Simulation summary

With HSE06 (relaxed in HSE06), we obtain for N on O's site in amorphous InGaZnO4 (at an O site originally bonded to Ga at 1.89 Å, Zn at 2.07 Å, In at 2.13 Å, Zn at 2.15 Å) (remark: a learned potential made the glass; not checked against measurements, and a related check on crystals missed; one site in one model) an effective electron–electron correlation energy U of 0.01 eV. Calculations on SiSiSi* dissociation to Si2* + Si* at the (10-15) surface of ruthenium with r²SCAN+rVV10//rev-vdW-DF2 (remark: not checked against measurements; an adsorbate's atoms are at most weakly bonded to each other) yield an energy change of the surface reaction, each species adsorbed on its own of -0.23 eV. With transition-state theory on rev-vdW-DF2//r²SCAN+rVV10, we obtain for the reaction Mo(NtBu)2(NMe2)2 → Mo(NtBu)2(NMe2)* + NMe2* (Mo(NtBu)2(NMe2)2 = bis(tert-butylimido)bis(dimethylamido)molybdenum) at a full inhibitor layer of acetic acid (bound by AcOH → C2H3O* + O* + ½ H2; 3.9 per nm²) on clean Mo(110) surface (cell footprint 1.54 nm², gas pressure set to 10 Pa) (remark: not checked against measurements; from a constrained structure, not a true saddle; the product can fall back, so it assumes a further step that takes 1 s; with estimated vibrations) a log10 of the site-normalised net rate (s⁻¹) at 150 °C, parallel reactions not considered of -29.0, a log10 of the site-normalised net rate (s⁻¹) at 250 °C, parallel reactions not considered of -27.2 and a log10 of the site-normalised net rate (s⁻¹) at 350 °C, parallel reactions not considered of -26.0. With r²SCAN, we obtain for O at an interstitial site in amorphous In-Ga-Zn oxide (In:Ga:Zn = 2:3:1 at. ratio) (at a site where it rests at charge 0 as a peroxide ion, with O bonded to Ga at 1.94 Å, In at 2.25 Å, Ga at 2.29 Å, and O bonded to In at 2.21 Å, In at 2.35 Å) (remark: a learned potential made the glass; not checked against measurements, and a related check on crystals missed; the RPA puts such levels lower in energy; one site in one model) a (0/2-) level's depth below the conduction band minimum of 0.91 eV. With r²SCAN+rVV10, we obtain for the reaction [C4H4N]* + Hf(NMe2)4 → NMe2* + [C4H4N]Hf(NMe2)3 (Hf(NMe2)4 = tetrakis(dimethylamido)hafnium) at a full inhibitor layer of pyrrole (bound by pyrrole + OH* → C4H4N* + H2O; 3.3 per nm²), less one molecule per cell, on amorphous HfO2 with 6.7×10¹⁴ OH/cm² (supercell area of 1.19 nm²) (remark: not checked against measurements; from a constrained structure, not a true saddle; one patch of a glass that a learned potential made; the products lie above the transition state) a ΔETS (vs. separated reactants) of -0.54 eV. Calculations on the reaction SiHCl2* → SiHCl* + Cl* (decomposition of an adsorbed fragment; the group's Cl moves to a surface Ge atom that is three or more bonds from its site, and its Si atom bonds to a surface Ge atom that is two bonds from its site) at the two atoms of one dimer (Ge-SiHCl2 and Ge-H) on otherwise clean Si(001)-(2×1) with all first-layer atoms being Ge (surface supercell of 2.36 nm²) with rev-vdW-DF2//r²SCAN+rVV10 (remark: r2SCAN+rVV10 missed its lab check on barriers; a state with two lone dangling bonds may have a lower, spin-polarized form) yield an activation energy Ea of 0.79 eV and an activation energy for the back reaction of 0.23 eV. With r²SCAN on r²SCAN+rVV10 geometries, we obtain for one He atom in fluorinated silicate glass (SiOF) containing 7 at.% F (Si36F8O68 cell) (lowest-energy site in one cell, centered 2.91 Å from the nearest atom of the pristine glass, shortest contact He–O 2.92 Å) (remark: not checked against measurements; the glass is a bond-switching model) an insertion energy (from the gas phase, negative when bound) of 0.00 eV. Calculations on gaseous SeBr(NH2) (name: amidobromoselenium) with ωB97X-D3(BJ) yield a ZPE correction of 0.758 eV, a smallest harmonic wavenumber of 190 cm⁻¹ and a highest ν_harm of 3674 cm⁻¹. Calculations on Al3Cu2 (space group P-3m1, #164) (orientation-averaged, single crystal, diffuse surface scattering (p = 0)) with r²SCAN + a Boltzmann size-effect model (remark: not checked against measurements; its bulk resistivity comes from a calculation that missed its lab check) yield an electrical resistivity at T = 295 K for a square cross-section interconnect line with 5 nm width of 34.4 uOhm cm, an electrical resistivity at T = 295 K for a square cross-section interconnect line with 10 nm width of 20.5 uOhm cm, an electrical resistivity at T = 295 K for a square cross-section interconnect line with 20 nm width of 13.4 uOhm cm and an electrical resistivity at T = 295 K for a square cross-section interconnect line with 50 nm width of 9.16 uOhm cm. With PW6B95-D3(BJ)//ωB97X-D3(BJ), we obtain for the gas-phase ligand exchange SiCl(CH3)3 + Al(CH3)3 → Si(CH3)4 + Al(CH3)2Cl (remark: not checked against measurements) a 298 K activation enthalpy for the singlet channel measured from the separated-reactant asymptote of 80.8 kJ/mol. Calculations on S out-diffusion at Al-terminated RuAl(100) (1.4 S/nm², most stable site at 2.15–4.3 Å depth → most stable site at depth ≤ 2.15 Å) with BEEF-vdW + harmonic transition-state theory on rescaled rev-vdW-DF2 geometries and vibrations (remark: not checked against measurements; the saddle leads to a state with a displaced host atom) yield a log10 of the rate coefficient in 1/s at 200 °C of 6.0, a log10 of the rate coefficient in 1/s at 300 °C of 7.2 and a log10 of the rate coefficient in 1/s at 400 °C of 8.1. With r²SCAN, we obtain for an In atom (bonded to 5 O; 3.31 Å from the defect) at interstitial H (charge -1; as a hydroxyl; nearest metals Zn at 2.6 Å, Ga at 2.6 Å, Ga at 2.7 Å, In at 3.3 Å and In at 3.3 Å) in amorphous In-Ga-Zn-O (In:Ga:Zn = 1:3:2) (remark: such values missed their lab check, which had only other elements; a learned potential made the glass; metals trap two of the electrons, and in HSE06 such forms are almost never as stable as charge +1) a C_Q(¹¹⁵In) of 286 MHz and a η (EFG) of 0.43. Calculations on a Zn atom (neighbours O at 1.93, 1.94 and 2.00 Å; nearest metal Zn at 2.88 Å; 1.99 Å from the defect) at an O vacancy holding one H (charge 0; as H on metal; the missing O was bonded to 1 Ga and 3 Zn; nearest metals Ga at 1.7 Å, Zn at 2.0 Å, Zn at 2.0 Å, Zn at 2.2 Å and Zn at 3.1 Å) in amorphous gallium zinc oxide with an atomic Ga:Zn ratio of 1:5 with HSE06 on r²SCAN geometries (remark: not checked against measurements; a learned potential made the glass; the isotropic part lacks core polarization; this form is never the stable one in HSE06) yield a ⁶⁷Zn Fermi contact coupling constant of 104 MHz, a ⁶⁷Zn hyperfine tensor eigenvalue closest to zero of 94.0 MHz, a ⁶⁷Zn HFC tensor principal value of intermediate magnitude of 97.0 MHz and a ⁶⁷Zn hyperfine tensor eigenvalue of greatest magnitude of 120 MHz. With HISS, we obtain for H at an interstitial site in amorphous In-Ga-Zn oxide (In:Ga:Zn = 1:3:6 at. ratio) (remark: a learned potential made the glass; leaves out levels buried in the valence band) a scatter (standard deviation) over sites of the occupied Kohn-Sham level of H, q = -1 of 0.20 eV. With RPBE-D3(0) on r²SCAN+rVV10 geometries, we obtain for one O2 molecule on free-standing nanoporous monolayer h-BN (one six-atom ring removed, 6 rim atoms each terminated by one H) (at the top of the permeation barrier) (remark: the molecule can also react with the sheet) a net magnetic moment of 2 Bohr magnetons. With a mean-field microkinetic model on optB88-vdW//rev-vdW-DF2 (worse than guessing on published processes), we obtain for thermal ALD of Ir on Ir(111) from IrH(PF3)4, then (CH3)2NNH2 (doses: 10 Pa for 2 s then 100 Pa for 10 s, with 5 s purges) (remark: this model missed its lab check) a lower limit of the ALD temperature window (scanned from 50 to 400 °C) of 275 °C and an atomic layer deposition window, upper temperature (scanned 50–400 °C) of 300 °C.